Simulation summary

Crystal, Symmetry, Case, experiment, Method, Remark, Electron affinity [eV]
AlInScN3, "P3m1, no. 156", "(11-20) surface, 9.4 Å film", -, PBE, -, 3.79
Ta2AgLiTe6, "C2/m, no. 12", "(0 1 0) surface, 7.3 Å film", -, PBE, -, 4.43
ordered Ga0.5Al0.5N, "R3m, no. 160", "(11-20) surface, 7.8 Å film", -, PBE0@PBE, -, 3.02
AlN, Fm-3m, "(001) surface, 6.1 Å film", "AlN (phase not stated): electron affinity 1.9 eV (clean surface, approximate)", PBE, -, 1.42
BaSeS3, P21/m, "(001) surface, 13.6 Å film", -, LAK, -, 3.65
InAlSb2, P3m1, "(11-20) surface, 4.5 Å film", -, LDA, -, 3.91
4H-PbI2, -, "two-dimensional crystal, 1 layer", -, LDA, -, 3.79
Zn2HgTe3, "P3m1, no. 156", "(11-20) surface, 6.6 Å film", -, PBEsol, -, 3.77
hexagonal GaTe, "P63/mmc, no. 194", "two-dimensional crystal, 1 layer", -, PBE, -, 3.52
Ge, "P43212, no. 96", "(0 0 1) surface, 8.8 Å film, hydrogen-capped", -, HSE06@PBE, -, 3.45
wurtzite CdS, P63mc, "(10-10) surface, 14.6 Å film", CdS (P63mc): electron affinity 4.5 eV, PBEsol, -, 4.69
zinc blende Sn0.5Ge0.5, -, "(1 1 0) surface, 6.6 Å film, hydrogen-capped", -, PBEsol, -, 3.83
monoclinic ZrO2, P21/c, "(001) surface, 8.0 Å film", ZrO2 (phase not stated): electron affinity 2.5 eV, PBE, -, 3.21
MoSeTe, "P63mc, no. 186", "two-dimensional crystal, 1 layer", -, PBE+D3(BJ), doubtful, 3.38
TiHgN2, "P3m1, no. 156", "(11-20) surface, 6.9 Å film", -, HSE06, -, 2.76
BiAgS2, "R-3m, no. 166", "(11-20) surface, 4.0 Å film", -, PW91, -, 3.49